Computed values

amorphous Si3N4 with 4.3 NH2 and 4.3 NH per nm², Mo(CO)6 adsorbed on a full inhibitor layer of butanoic acid (bound by nPrCOOH + NH2* → C4H7O2* + NH3; 4.3 per nm²), 1.16 nm² cell, gas at 10 Pa | transition-state theory on HSE06-D3(BJ)//r2SCAN+rVV10 (remark: not checked against measurements; one patch of a glass that a learned potential made; the slab has a lower form; with estimated vibrations) | log10 of the equilibrium fractional coverage by the intact molecule, ignoring reactions (250 °C): -8.3